We ran r2SCAN meta-GGA on FeSbTe (P2_1/c, no. 14) and found that its formation energy is 0.0 eV per atom.
When a random mixed crystal of Ni3Si0.75Ga0.25 (Pm-3m, no. 221) is calculated with r2SCAN meta-GGA, the formation energy is -0.4 eV per atom.
When YWN3 (C2/c, no. 15) is calculated with r2SCAN meta-GGA, the formation energy is -1.2 eV per atom.
We ran r2SCAN+rVV10 on MgSnAsP (I212121) and found that its formation energy is -0.4 eV per atom.
We ran r2SCAN+rVV10 on a random alloy of Mo0.75Zr0.25S2 (R3m) and found that its formation energy is -1.1 eV per atom.
We ran r2SCAN+rVV10 on a random mixed crystal of Pb0.364Mg0.636S (Fm-3m, no. 225) and found that its formation energy is -1.2 eV per atom.
We ran r2SCAN meta-GGA on SrRu2O6 (P-31m, no. 162) and found that its formation energy is -1.7 eV per atom.
We ran r2SCAN meta-GGA on a random mixed crystal of SrZr0.75Sn0.25O3 (Pnma, no. 62) and found that its formation energy is -3.3 eV per atom.
When a random mixed crystal of Mn0.5Zn0.5Ni (Pm-3m, no. 221) is calculated with r2SCAN meta-GGA, the formation energy is -0.3 eV per atom.
When Pd9Te4 (P2_1/c, no. 14) is calculated with r2SCAN meta-GGA, the formation energy is -0.3 eV per atom.
When a random mixed crystal of Mo0.5W0.5Se2 (P6_3/mmc, no. 194) is calculated with r2SCAN+rVV10, the formation energy is -0.7 eV per atom.
When Y6MoO12 (R-3, no. 148) is calculated with r2SCAN meta-GGA, the formation energy is -3.6 eV per atom.
When ThRu2Si2 (I4/mmm) is calculated with r2SCAN meta-GGA, the formation energy is -1.0 eV per atom.
We ran r2SCAN+rVV10 on Nb3PoI7 (P3m1) and found that its formation energy is -0.6 eV per atom.
When skutterudite IrP3 (Im-3) is calculated with r2SCAN meta-GGA, the formation energy is -0.7 eV per atom.
We ran r2SCAN meta-GGA on β-CuNb2O6 and found that its formation energy is -2.4 eV per atom.
We ran r2SCAN meta-GGA on In8IrO8 (Fm-3m, no. 225) and found that its formation energy is -1.5 eV per atom.
When a random mixed crystal of Ge0.857Pb0.143Te (R3m, no. 160) is calculated with r2SCAN+rVV10, the formation energy is -0.1 eV per atom.
When a random mixed crystal of Ti5Si1.5Ga1.5 (P6_3/mcm, no. 193) is calculated with r2SCAN meta-GGA, the formation energy is -0.6 eV per atom.
We ran r2SCAN meta-GGA on MnPt3O6 (Cmmm, no. 65) and found that its formation energy is -0.9 eV per atom.
When a random mixed crystal of SrMo0.75Ru0.25O3 (P4/mmm, no. 123) is calculated with r2SCAN+U, the formation energy is -2.5 eV per atom.
We ran r2SCAN meta-GGA on a random alloy of Al0.867B0.133N (P63mc) and found that its formation energy is -1.5 eV per atom.
When a random mixed crystal of Ca0.25Sr0.75V4O9 (P4/n, no. 85) is calculated with r2SCAN+U, the formation energy is -2.7 eV per atom.
We ran r2SCAN meta-GGA on Sc5Zr4N10 (C2/m) and found that its formation energy is -2.0 eV per atom.